Simulation summary

Hf2TiRu (space group P4/mmm), +1.5% biaxial strain in the (001) plane by OFR2 (remark: doubtful) → E<sub>strain</sub> 5.657 meV/atom
Cu<sub>3</sub>Co<sub>5</sub> (space group #166), +2.25% equibiaxial strain in (0001), other strain components zero by PET-OMat-S (machine-learned potential) → E<sub>strain</sub> 14.18 meV/atom, average in-plane normal stress (+ tensile, − compressive) 8.553 GPa
WUB<sub>4</sub> (space group #65), (001) in-plane biaxial strain of +2% by PET-OMat-S (machine-learned potential) → E<sub>strain</sub> 10.31 meV/atom, average in-plane normal stress (+ tensile, − compressive) 7.665 GPa
WMg<sub>3</sub>N<sub>4</sub> (space group #12), (001) in-plane biaxial strain of +1% by MACE-MPA-0 (machine-learned potential) → E<sub>strain</sub> 0.912 meV/atom, average in-plane normal stress (+ tensile, − compressive) 1.137 GPa
AgTlVF6 (space group F-43m), -3% biaxial strain in the (111) plane by PET-OMat-S (machine-learned potential) → E<sub>strain</sub> 3.312 meV/atom, average in-plane normal stress (+ tensile, − compressive) -0.936 GPa
wolframite-type MgWO4 (space group P2/c), -0.5% biaxial strain in the (001) plane by SevenNet-0 (machine-learned potential) → E<sub>strain</sub> 0.373 meV/atom, average in-plane normal stress (+ tensile, − compressive) -1.038 GPa
Ag<sub>6</sub>La<sub>2</sub>Ca (space group #191), uniaxial strain ε = -0.8% along [11-20] by PET-OMat-S (machine-learned potential) → E<sub>strain</sub> 0.244 meV/atom, uniaxial stress (+ tensile, − compressive) -0.366 GPa
Al<sub>3</sub>Mo<sub>2</sub> (space group #139), (001) in-plane biaxial strain of +2.4% by PET-MAD-S 1.6 (machine-learned potential) → E<sub>strain</sub> 15.20 meV/atom, average in-plane normal stress (+ tensile, − compressive) 6.554 GPa
PtNiCu2Al6 (space group P3m1), -0.5% biaxial strain in the (0001) plane by PET-OMat-S (machine-learned potential) → E<sub>strain</sub> 0.607 meV/atom, average in-plane normal stress (+ tensile, − compressive) -1.314 GPa
AgCu4NiSn2 (space group Pmm2), -3% uniaxial strain along [010] by MACE-MPA-0 (machine-learned potential) → E<sub>strain</sub> 3.526 meV/atom, uniaxial stress (+ tensile, − compressive) -2.705 GPa
Zr<sub>3</sub>GeO<sub>8</sub> (space group #121), +1.2% shear deformation between [001] and [110] by rigid-ion Morse (force field) → E<sub>strain</sub> -0.624 meV/atom, shear stress component -1.302 GPa
Ni<sub>2</sub>Nb (space group #227), +1.6% equibiaxial strain in (001), other strain components zero by PET-OMat-S (machine-learned potential) → E<sub>strain</sub> 8.834 meV/atom, average in-plane normal stress (+ tensile, − compressive) 6.544 GPa
NiCoFe<sub>5</sub> (space group #160), (10-10) in-plane biaxial strain of +1.5% by MEAM (force field) → E<sub>strain</sub> 3.789 meV/atom, average in-plane normal stress (+ tensile, − compressive) 3.259 GPa
PbSn2Se3 (space group Immm), +1.5% biaxial strain in the (001) plane by r2SCANh → E<sub>strain</sub> 5.113 meV/atom, average in-plane normal stress (+ tensile, − compressive) 1.814 GPa
TiNaSe<sub>4</sub> (space group #14), (010) in-plane biaxial strain of +2% by r2SCAN → E<sub>strain</sub> 3.348 meV/atom, average in-plane normal stress (+ tensile, − compressive) 1.066 GPa
HfCu<sub>2</sub>Te<sub>3</sub> (space group #12), under uniaxial strain of -3.6% in the [100] direction, other dimensions fixed by PBEsol → E<sub>strain</sub> 10.26 meV/atom, uniaxial stress (+ tensile, − compressive) -3.885 GPa
In2Ga3P4Sb (space group Cm), +2.4% uniaxial strain along [010], other dimensions held by PET-OMat-S (machine-learned potential) → E<sub>strain</sub> 4.678 meV/atom, uniaxial stress (+ tensile, − compressive) 2.523 GPa
Al<sub>6</sub>ScMg (space group #123), (001) in-plane biaxial strain of +1% by PET-OMAD-S (machine-learned potential) → E<sub>strain</sub> 1.391 meV/atom, average in-plane normal stress (+ tensile, − compressive) 1.284 GPa
Mo<sub>5</sub>Ge<sub>3</sub> (space group #140), +2.25% shear deformation between [100] and [001] by PET-OMat-S (machine-learned potential) → E<sub>strain</sub> 1.801 meV/atom, shear stress component 1.684 GPa
stannite Cu2CdSnSe4 (space group I-42m), -2% uniaxial strain along [100] by SevenNet-l3i5 (machine-learned potential) → E<sub>strain</sub> 0.909 meV/atom, uniaxial stress (+ tensile, − compressive) -0.549 GPa
Sn4Se3SC4N4F4 (space group Pm), +0.75% biaxial strain in the (001) plane by r2SCAN+rVV10 → E<sub>strain</sub> 0.182 meV/atom, average in-plane normal stress (+ tensile, − compressive) 0.256 GPa
orthorhombic cesium lead tribromide, uniaxial strain ε = +2% along [001] by MACE-MPA-0 (machine-learned potential) → E<sub>strain</sub> 0.641 meV/atom, uniaxial stress (+ tensile, − compressive) 0.257 GPa
Ga<sub>4</sub>NP<sub>2</sub>As (space group #8), uniaxial strain ε = -1.5% along [001] by PBEsol → E<sub>strain</sub> 1.811 meV/atom, uniaxial stress (+ tensile, − compressive) -2.102 GPa
chalcopyrite ZnSnP2 (space group I-42d), +2% biaxial strain in the (110) plane by SG4 → E<sub>strain</sub> 7.975 meV/atom, average in-plane normal stress (+ tensile, − compressive) 2.905 GPa
tantalum(V) nitride (space group #63), (100) in-plane biaxial strain of +0.5% by CHGNet 0.3.0 (machine-learned potential) → E<sub>strain</sub> 0.504 meV/atom, average in-plane normal stress (+ tensile, − compressive) 1.230 GPa
cubic zinc peroxide, under uniaxial strain of +3% in the [111] direction, other dimensions fixed by PBEsol → E<sub>strain</sub> 6.040 meV/atom, uniaxial stress (+ tensile, − compressive) 7.188 GPa
tantalum arsenide (space group #109), uniaxial strain ε = -2% along [100] by HSE06 → E<sub>strain</sub> 5.266 meV/atom, uniaxial stress (+ tensile, − compressive) -4.883 GPa
Al<sub>2</sub>Ga<sub>3</sub>P<sub>4</sub>As (space group #160), (0001) in-plane biaxial strain of +1.5% by GFN1-xTB (tight binding) → E<sub>strain</sub> 4.395 meV/atom, average in-plane normal stress (+ tensile, − compressive) 2.062 GPa
kagome iron germanide, uniaxial strain ε = +1.5% along [0001] by MACE-MPA-0 (machine-learned potential) → E<sub>strain</sub> 2.324 meV/atom, uniaxial stress (+ tensile, − compressive) 3.431 GPa
demicheleite-(Br) (BiSBr) (space group Pnma), +3.6% biaxial strain in the (010) plane by r2SCAN+D3(BJ) → E<sub>strain</sub> 7.485 meV/atom, average in-plane normal stress (+ tensile, − compressive) 1.154 GPa
ordered CdSe<sub>0.5</sub>Te<sub>0.5</sub> (space group #156), +3% equibiaxial strain in (11-20), other strain components zero by PBEsol → E<sub>strain</sub> 16.09 meV/atom, average in-plane normal stress (+ tensile, − compressive) 2.721 GPa
Fe<sub>5</sub>Ge (space group #164), (11-20) in-plane biaxial strain of +1% by PBEsol (remark: doubtful) → E<sub>strain</sub> 2.617 meV/atom